DFT results

amorphous Ga-Zn-O with Ga:Zn = 1:1, Zn atom (bonded to 4 O at 1.88 to 2.01 Å), defect-free, quenched sample 3 by r²SCAN with semicore states (remark: such values missed their lab check; a learned potential made the glass) => zinc-67 quadrupolar coupling C_Q -18.3 MHz